Simulation summary

Calculations on the reaction Al* + 3 F* + 2 Sn(acac)2(g) → Al vacancy + AlF(acac)2(g) + 2 SnF(acac)(g) at a top Al atom (originally bonded to 5 F) on amorphous AlF₃ (1.39 nm² cell) with RPBE//r2SCAN+rVV10 (remark: r2SCAN+rVV10 missed its lab check on which materials etch; one site of one small amorphous model) yield a ΔE_rxn per atom removed (overall reaction) of 0.78 eV.